| compound | symmetry | system | method | remark | result |
|---|---|---|---|---|---|
| bare Ge(100), with buckled dimers (p(2×2)) | - | C atom (in C2H6N; bonded to 3 H and N; one of 2 alike) of the adsorbed product of the step Hf(NMe2)3* → Hf(NMe2)2* + NMe2* (earlier: Hf(NMe2)4 dissociates at its bond to NMe2), coverage 0.78 per nm² | r2SCAN on r2SCAN+rVV10 geometries | the product may have lower forms | ground-state partial charge on C from Bader analysis 0.36 e; C Bader charge (core-hole state, incl. hole charge) -0.77 e; Bader electron gain ΔN of the adsorbate in response to core ionization (overestimates the transferred charge) 0.18; spread of the C 1s initial-state shifts across like atoms (highest minus lowest) 0.05 eV |
| pre-reaction complex of the gas-phase ligand exchange Sn(CH3)4 + AlCl3 → Sn(CH3)3Cl + Al(CH3)Cl2 | - | singlet state | PBE0-D3(BJ)//ωB97X-D3(BJ) | not checked against measurements | H_rel (298 K, separated reactants as zero) -51.6 kJ mol⁻¹ |
| clean (110)-oriented GaAs surface | - | reaction InCH3(g) → InCH3* (adsorption of a growth species), surface supercell of 1.35 nm² | r2SCAN+rVV10 | not checked against measurements | ΔE_ads (negative when energetically favorable) -1.94 eV |
| reaction AlH(iPr-amd)* → AlH* + iPr-amd* on Al/Cu-terminated η2-CuAl(001) (axes b < c < a) | - | iPr-amd: N,N'-diisopropylacetamidinate | rev-vdW-DF2 | the barrier may be far too high, as the path may not begin at the reactant's lowest pose | d(Al–N) at the transition state for the bond being cleaved 2.54 Å; modulus of the imaginary harmonic frequency of the transition structure on a rigid slab 81 cm⁻¹; Bader charge on the adsorbate in the transition state (net) -0.95 e; ZPE(TS) − ZPE(reactant state) 0.01 eV |
| amorphous SiO2 containing one OH for every six silicon atoms (simulated as Si36O75H6) | - | reaction Si-O + H2S → Si-SH + H-O of one molecule with one Si-O bond, attack at the Si of one SiO4 unit, 1.61 Å bond taken as typical, leaving O shared by 2 Si with a bridging angle of 156° | PBE0-D3(BJ) on r2SCAN+rVV10 geometries | not checked against measurements; the glass is a bond-switching model | pre-reaction complex (PRC) formation energy from the free gas molecule and the empty glass host -0.20 eV |
| protolytic elimination of CH4 from SiHCl(CH3)2 + H2 to form SiH2ClCH3 in the gas phase | - | - | PBE0-D3(BJ)//ωB97X-D3(BJ) | the same calculation in ωB97M-V missed its lab check on activation energies | ΔH‡ (298 K, singlet path, vs. separated reactants) 260.5 kJ mol⁻¹ |
| Ge–Sn bond oxidation in GeH2(OH)-SnH3 (GeSn cluster model) by aqueous H2O2 | - | stepwise oxidation mechanism, 3 additional explicit waters, etchant concentration 1 mol/L | r2SCAN-D4/SMD//B3LYP-D4 | this method missed its lab check; the change with temperature is unreliable | lg(k/s⁻¹) per bond from Eyring theory at 80 °C and c(etchant) = 1 mol/L -2.3 |
| reaction of CuI with Si2Cl6 to form Cu(SiCl3) and SiCl3I in the gas phase | - | - | ωB97M-V//ωB97X-D3(BJ) | not checked against measurements | ΔH‡ (298 K, singlet path, vs. separated reactants) 20.8 kJ mol⁻¹ |
| I2 adsorbed on a MnP-type RhSi(011) slab (axes b < a < c), Si-terminated and precovered with 8.8 Cl per nm² | - | A = 1.58 nm² | rev-vdW-DF2 | - | Bader charge on the adsorbate (net) 0.02 e; Δφ on adsorption 0.10 eV; ω_max of the adsorbate (harmonic) 134 cm⁻¹ |
| dissociation of adsorbed SiH2Cl2 into adsorbed SiH2Cl and Cl on the Br-covered, Si-terminated TaSi2(10-12) surface (7.9 Br nm⁻²) | - | A = 1.53 nm² | harmonic transition-state theory on r2SCAN+rVV10//rev-vdW-DF2 | the same calculation in rev-vdW-DF2 missed its lab check on clean surfaces' barriers; the surface itself rearranges; the layer rearranges into a lower form than its reference; the layer rearranges into a higher form than its reference, and a lower one may exist; an adsorbed state may be short-lived; the layer has a lower arrangement that the search missed; may include a further rebuilding of the surface; only an estimate, as no saddle converged | log10 k_b (s⁻¹ per site, unit coverages) at 300 °C -2.1 |
| alpha-quartz germanium dioxide | P3_121, no. 152 | Y-for-Ge substitution, charge +2, spin 3/2, about C1 symmetry, nucleus: Y with 7 O at 1.98 to 2.81 Å, part of the defect, 3.3 Å from the atom with the most spin | PBEsol on HSE06 geometries | a lower, rearranged state exists; a state with opposed spins is lower; the ground state is unsure; the isotropic part lacks core polarization | ⁸⁹Y Fermi contact coupling a_iso 2.65 MHz; ⁸⁹Y uniaxial hyperfine constant (A∥ − a_iso)/2 -0.11 MHz |
| baddeleyite (zirconia) | - | vacancy-Sr pair (V_O–Sr_Zr), charge -1, spin 1/2, on the O site with 3 Zr at a mean 2.09 Å, about C1 symmetry, nucleus: Sr with 6 O at 2.29 to 2.53 Å, part of the defect, 3.78 Å from the atom with the most spin | hybrid DFT (HSE06) | - | C_Q(⁸⁷Sr) 94.6 MHz; quadrupole asymmetry parameter 0.83; local spin population from Voronoi analysis 0.149 electrons; s-orbital spin population in the atom's PAW sphere 0.030 electrons; integrated p spin density inside the atomic PAW sphere 0.010 electrons; integrated d spin density inside the atomic PAW sphere 0.034 electrons |